LaYRu2Co2B4 (space group C222)
functional: DFT (PBEsol)
lowest ω_opt(Γ) (< 0 if imaginary): 117.7 cm⁻¹

SbH (space group Ama2)
functional: rev-vdW-DF2
lowest ω_opt(Γ) (< 0 if imaginary): 42.49 cm⁻¹

W2AlC (space group P63/mmc)
functional: hybrid DFT (HSE06)
lowest ω_opt(Γ) (< 0 if imaginary): 56.63 cm⁻¹

high-pressure clinoenstatite (MgSiO3) (space group C2/c)
functional: DFT (r2SCAN)
lowest ω_opt(Γ) (< 0 if imaginary): 167.8 cm⁻¹